Calculated properties

Q: What does r2SCAN+rVV10 give for β-Si₃N₄(101̄0) with 4.5 NH₂ and 4.5 NH per nm², after adsorbing 1.5 HF per nm² (1.32 nm² supercell) (remark: from a provisional projection)?
A: The average F–Si ICOHP of added F bonded to 1 Si is -8.21 eV and the mean F-Si bond order (ICOBI) for added F bonded to 1 Si is 0.59.